{"formula": "Hf2Si3C5", "sg": "P3m1", "case": "neutral Si vacancy (site 3 of 3), 30-atom cell, from the pure elements", "xc": "SevenNet-0 (machine-learned potential)", "formation energy [eV]": 8.40}
{"formula": "monoclinic yttrium orthotantalate", "sg": "P21, no. 4", "case": "(100) face, t_film = 15.3 Å", "xc": "DFT-LDA", "remark": "doubtful: it includes the strain energy of another functional's geometry", "surface energy σ [J m-2]": 1.44}
{"formula": "rhombohedral W6Cr7", "sg": "R-3m, no. 166", "case": "(10-11) face, t_film = 12.4 Å", "xc": "r²SCAN", "remark": "doubtful", "mean density of states in a window of roughly ±0.2 eV centred on E_F [states/eV per atom]": 0.956}
{"formula": "monoclinic KAgSb2S4", "sg": "C2, no. 5", "xc": "HSE", "remark": "doubtful: it includes the strain energy of another functional's geometry", "energy of mixing ΔE_mix (reference states: KSbS2 and AgSbS2, both in space group C2/c) [meV/atom]": 26.61}
{"formula": "InAlCTe", "sg": "R3m", "xc": "PET-MAD-S 1.6 (machine-learned potential)", "remark": "without LO-TO splitting", "maximum zone-center phonon frequency (no LO-TO splitting) [cm-1]": 701}
{"formula": "corundum-type divanadium trioxide", "sg": "R-3c, no. 167", "case": "(0001) face, t_film = 9.6 Å", "xc": "AM05", "net magnetic moment μ [Bohr magnetons per atom]": 0.58}
{"formula": "germanium-IV", "xc": "GFN1-xTB (tight binding)", "mean density of states in a window of roughly ±0.4 eV centred on E_F [states/eV per atom]": 0.208}
{"formula": "trigonal Zn2PI", "sg": "P3m1, no. 156", "case": "(11-20) face, t_film = 6.0 Å", "xc": "PBE0@PBE", "ionization energy [eV]": 6.48}
{"formula": "InGaSe2", "sg": "P63mc", "case": "sheet, 1 layer", "xc": "optB86b-vdW", "remark": "doubtful", "ionization energy [eV]": 6.01}
{"formula": "LaAu3", "sg": "P63/mmc", "case": "(0001) surface, 7.1 Å film", "xc": "GGA-PBEsol", "workfunction [eV]": 3.74}
{"formula": "příbramite (CuSbSe2)", "sg": "Pnma", "xc": "HSE", "computed bandgap [eV]": 1.26, "experimental value": "optical gap = 1.05 eV"}
{"formula": "tetragonal ordered Ge0.5Si2.5N4", "sg": "I-4, no. 82", "case": "substitutional Sb on the Si site (site 2 of 2), sublattice concentration 1/10", "xc": "RPBE", "cell spin magnetic moment [μB]": 0.920, "largest local spin magnetic moment μ_spin [μB]": 0.155}
{"formula": "scheelite-type hafnium germanate", "case": "neutral native O interstitial, 24 atoms/cell", "xc": "MS2", "computed max. energy gap near E_F [eV]": 4.348, "computed energy gap between occupied and unoccupied states [eV]": 4.348}
{"formula": "zinc-blende CdTe", "sg": "F-43m", "xc": "Stillinger-Weber (force field)", "bulk modulus B_0 [GPa]": 43, "experimental value": "bulk modulus = 42.1 GPa"}
{"formula": "monoclinic TaSnSe4", "sg": "P2/m, no. 10", "xc": "DFT-LDA", "mean density of states in a window of roughly ±0.2 eV centred on E_F [states/eV per atom]": 0.451}
{"formula": "cubic stannic sulfide", "sg": "Pa-3, no. 205", "case": "(110) face, t_film = 6.8 Å", "xc": "SevenNet-0+D3(BJ) (machine-learned potential)", "surface energy σ [J m-2]": 0.18}